First-principles data

* Y2PSe (space group R-3m, #166): DFT-r2SCAN phonon energy at which the cumulative resistivity at 77 K reaches 50% of its total 17 meV
* ThNiIn (space group P-62m): DFT-r2SCAN phonon energy at which the cumulative resistivity at 77 K reaches 50% of its total 8.8 meV
* BaZnIn2Sn (space group I4mm, #107): PBEsol with spin–orbit coupling phonon energy at which the cumulative resistivity at 77 K reaches 50% of its total 7.4 meV
* calcium diantimonide (space group P2_1/m, #11): DFT-r2SCAN phonon energy at which the cumulative resistivity at 77 K reaches 50% of its total 6.6 meV
* Zr2Sb (space group I4/mmm, #139): PBEsol with spin–orbit coupling phonon energy at which the cumulative resistivity at 77 K reaches 50% of its total 12 meV
* Zr2Ga (space group I4/mcm, #140): DFT-r2SCAN phonon energy at which the cumulative resistivity at 77 K reaches 50% of its total 14 meV
* YHfPd4Al2 (space group P-6m2): DFT-r2SCAN phonon energy at which the cumulative resistivity at 77 K reaches 50% of its total 13 meV
* LaZn5 (space group P6/mmm): DFT-r2SCAN phonon energy at which the cumulative resistivity at 77 K reaches 50% of its total 11 meV